Simulation summary

DFT-PBEsol predicts that the band of the O-H stretch of weakly hydrogen-bonded OH bonded to Hf and Si (one mode per cell) at the reacting site after the step O-HfCl3* + MeOH → O-HfCl2(OMe)* + HCl (earlier: HfCl4 binds at O-H and loses Cl as HCl) on low-cristobalite SiO$_{2}$(101) (single-silanol coverage: 4.9 nm⁻²) (1.6 nm² cell) (remark: the product may have lower forms) has an average length of the stretching bonds of 0.987 Å.
DFT-PBEsol gives the band of the antisymmetric Si-C stretch of CH3 bonded to Si (mixed with the rock of CH3 bonded to Si; 2 modes per cell) at the reacting site after the step O-H* + SiMe3(NMe2) → O-SiMe3* + HNMe2 on OH–Si(111) with one OH on every atop site (1.2 nm² cell) (remark: an idealized termination; the product may have lower forms) an average length of the stretching bonds of 1.867 Å.
r²SCAN+rVV10 gives the band of the O-H stretch of OH bonded to two Zn (one mode per cell) at the reacting site after the step O-H* + O-SiH2(NHtBu)* → (O)2SiH2* + tBuNH2 (earlier: SiH2(NHtBu)2 binds at O-H and loses NHtBu as tBuNH2) on amorphous InGaZnO4 with 6.9 OH per nm² (1.2 nm² cell) (remark: one small patch, and a learned potential made the glass; the product may have lower forms) an average length of the stretching bonds of 0.964 Å and an interatomic force constant along the bond axis, from the Cartesian Hessian of 49.0 eV/Å².
rev-vdW-DF2 gives the band of the antisymmetric C-H stretch of CH3 bonded to Si (6 modes per cell) at the reacting site after the step N-H* + SiMe3(NMe2) → N-SiMe3* + HNMe2 on amorphous Si3N4 with 4.3 NH2 and 4.3 NH per nm² (1.2 nm² cell) (remark: one small patch, and a learned potential made the glass; the product may have lower forms) an average length of the stretching bonds of 1.103 Å.